DFT results

With TASK, we obtain for Si_Hf near the a-HfO2/a-SiO2 interface (0.3 Å into the amorphous HfO2 from interface 2, at a site bonded to 7 O) (remark: one site in one model; one charge is only metastable; the glass itself may hold the carrier; not converged with the cell's size; the same calculation in HSE06 missed its lab check) a trap energy ET − EV for the +1/0 transition, with respect to the a-HfO2 valence band of -0.05 eV.

Calculations on O-deficient site (V_O) with 2 H added, close to the a-HfO2/a-Al2O3 interface (0.1 Å into the amorphous Al2O3 from interface 1) with r2SCAN (remark: one site in one model; one charge is only metastable; the passivant doesn't stay bonded at the defect; a nearby site is lower; a lower state of another sort isn't counted; the same calculation in HSE06 missed its lab check) yield a trap energy ET − EV for the +3/+2 transition, with respect to the a-HfO2 valence band of -0.14 eV.

With HSE06+D3(BJ), we obtain for S_O near the a-HfO2/monolayer MoS2 interface (1.2 Å into the amorphous HfO2 from interface 1, at a site bonded to 3 Hf) (remark: one site in one model; includes a wider rearrangement of the stack; not converged with the cell's size; this method missed its lab check) a trap energy ET − EV for the +4/0 transition, with respect to the a-HfO2 valence band of 1.99 eV and an E_CBM(a-HfO2) − ε(+4/0) of 3.56 eV.

With HSE06, we obtain for N_O near the a-HfO2/a-InGa3Zn2O8 interface (1.1 Å into the amorphous HfO2 from interface 1, at a site bonded to 3 Hf) (remark: one site in one model; includes a wider rearrangement of the stack; not converged with the cell's size; this method missed its lab check) a trap energy ET − EV for the +4/-1 transition, with respect to the a-HfO2 valence band of 1.96 eV and an E_CBM(a-HfO2) − ε(+4/-1) of 3.60 eV.

With HSE06, we obtain for oxygen vacancy (V_O) in the vicinity of the HfO2/GaN(0001) interface (1.9 Å into the amorphous HfO2 from interface 2, the N face, (000-1), of GaN against HfO2, at a site bonded to 2 Hf) (remark: one site in one model; one charge is only metastable; this method missed its lab check) a trap energy ET − EV for the 0/-1 transition, with respect to the a-HfO2 valence band of 4.24 eV and an E_CBM(a-HfO2) − ε(0/-1) of 1.32 eV.

Calculations on an O vacancy near the interface of HfO2 on GaAs(110) (0.0 Å into the GaAs from interface 1, the upper (110) face of GaAs against HfO2, at a site bonded to 1 Ga + 1 Hf) with HSE06 (remark: one site in one model; a metastable level; this method missed its lab check) yield a trap energy ET − EV for the 0/-1 transition, with respect to the a-HfO2 valence band of 4.74 eV, an E_CBM(a-HfO2) − ε(0/-1) of 0.82 eV, a trap energy ET − EV for the -1/-2 transition, with respect to the GaAs valence band of 1.23 eV, a CTL (-1/-2) depth below the GaAs CBM of 0.02 eV, a trap energy ET − EV for the -1/-2 transition, with respect to the a-HfO2 valence band of 4.72 eV and an E_CBM(a-HfO2) − ε(-1/-2) of 0.83 eV.